First-principles data

* S substituting for Al at the Σ3 (112)[1-10] symmetric tilt grain boundary in CsCl-type RuAl, 1.15 solute atoms per nm²: r²SCAN (remark: not checked against measurements) segregation energy from the same sort of site in bulk RuAl (negative if bound) (most stable site) -0.25 eV